First-principles data

Compound; Space group; Functional; Energy width ΔE of the hyperbolic window [eV]; Mean imaginary part of the interband dielectric function from 800 to 2500 nm
CsAgPb₂Cl₇ (cesium silver lead chloride); I4̄m2; r2SCAN+rVV10; 0.51; 0.65
Ga; Cmcm; DFT-r2SCAN; 0.00; 40
Ca-Pd-Al compound Ca₃Pd₅Al₂; P4/mbm; DFT-r2SCAN; 0.00; 33
Ca-La-Ni-Cu compound CaLaNiCu; Amm2; DFT-r2SCAN; 0.00; 36
Ag-Ga-Al compound Ag₂GaAl₄; R3̄m; DFT-r2SCAN; 0.00; 68
BaIr2PdGa4; R-3m; DFT-r2SCAN; 0.00; 30
Y-Co-Ga compound YCo₂Ga₃; P6/mmm; DFT-r2SCAN; 0.00; 38
Zr-Ag compound Zr₂Ag; Cmcm; DFT-r2SCAN; 0.00; 45
Sr₃Ni₂Si₃ (strontium nickel silicide); Cmcm; DFT-r2SCAN; 0.00; 23
La-Cu-Zn compound LaCuZn₄; P6̄m2; DFT-r2SCAN; 0.00; 36
Ca-Zn-Ga compound Ca₂Zn₂Ga₃; C2/m; DFT-r2SCAN; 0.00; 33
Ti₁₁Sb₅ (titanium antimonide); I422; DFT-r2SCAN; 0.00; 37